Calculated properties

## Cr2Pd8Ge (space group Immm)
r2SCAN results
atomic volume: 15.3 Å³ per atom

## PbMnCr₂O₈ (lead manganese chromium oxide) (space group C2/m)
r2SCAN+U results
energy above hull (E_hull): 44 meV/atom
mass density: 4.64 g/cm³
formation energy per atom including spin-orbit coupling: -1.750 eV atom⁻¹

## Y₅SiSe₄ (space group I4/m)
r2SCAN results
atomic volume: 24.2 Å³ per atom

## Y₃Ti₃Rh₉Si₂ (yttrium titanium rhodium silicide) (space group P6̄2m)
r2SCAN results
real relative permittivity (n² − k²) at 633 nm: 4.0
ε″(633 nm): 21